compound, symmetry, functional, magnetization [T], spin polarization at the Fermi level [%]
orthorhombic WFe₃, Immm, r2SCAN meta-GGA, 1.44, 12